DFT results

| Formula | Symmetry | Method | Result |
|---|---|---|---|
| Ba4NiNbO8 | Cmmm | SevenNet-0 (machine-learned potential) | Voigt–Reuss–Hill shear modulus 29.62 GPa; polycrystalline Young's modulus (Hill) 78.32 GPa; isotropic Poisson ratio (VRH) 0.322; polycrystalline P-wave velocity 4.343 km/s; transverse sound velocity vt of the polycrystalline aggregate 2.224 km/s; Debye temperature from elastic wave velocities 291.8 K |
| NaTaO2 | P63/mmc | MACE-MPA-0 (machine-learned potential) | cell volume per atom 11 A^3/atom |